DFT results

MnRh2Al3 (No. 123), ε_biax = -0.75% in the (001) plane | DFT (r2SCAN) | volume 13 A^3/atom
PdNiGe (No. 129), uniaxially strained by +1% along [001] | DFT (r2SCAN) | volume 14 A^3/atom